Calculated properties

[DFT-r2SCAN] N dangling bond backed by two Si in which S replaces the N, near the interface of Si2N2O on Si(001), 0.4 Å into the amorphous Si2N2O from interface 1 (remark: one site in one model; one charge is only metastable; the defect moves or rebonds away from this site; the same calculation in HSE06 missed its lab check): +2/0 trap level above the silicon valence band edge = -0.37 eV
[HISS] an N vacancy with added Cl near the interface of Si3N4 on Si(001), 0.1 Å into the Si from interface 1 (remark: one site in one model; a metastable level in HSE06; the same calculation in HSE06 missed its lab check): +2/+1 trap level above the silicon valence band edge = 0.45 eV